Compound; Symmetry; Case; Theory; Density of states within about 0.2 eV of the Fermi energy [states/eV per atom]
PtPdTe4; C2/m, No. 12; (110)-oriented surface, 11.9 Å slab; BEEF-vdW; 0.468